Calculated properties

crystal & symmetry & system & theory & result \\
\hline
ZnIn$_{4}$P$_{4}$S & No. 160 & interstitial Cl & the study of a defect (r²SCAN, against HSE06's band edges) & defect formation energy (DFE) with E$_{F}$ at the center of the band gap, under defect-favoring growth conditions 1.53 eV; interstitial formation energy at mid-gap (elemental reference) -0.08 eV \\
Zr$_{31}$SiN$_{32}$ & No. 221 & - & DFT-r2SCAN & magnetization M 0.0 Bohr magnetons per atom \\